Computed values

LAK with a full core hole on r²SCAN geometries gives the mean spectrum of 8 random O atoms in amorphous oxide with a metal composition of In:Ga:Zn = 5:1:3 (sample 3, generated by quenching, no defect introduced, smeared by 1 eV, energy axis anchored to the peak position measured for ZnO) (remark: not checked against measurements; a learned potential made the glass) a height of the only peak in the O K-edge absorption cross-section of 0.91 Mb.